## Zn$_6$S$_3$Se$_2$Te in Cm, monoclinic
HSE results
calculated widest gap near the Fermi level: 1.990 eV
calculated gap between filled and empty levels: 1.990 eV

## SnHf$_2$MoS$_8$ in C2/m, monoclinic, neutral Sn-on-Hf antisite defect, 24-atom cell, chemical potentials of the pure elements
LAK results
remark: doubtful: it includes the strain energy of another functional's geometry
formation energy: 4.09 eV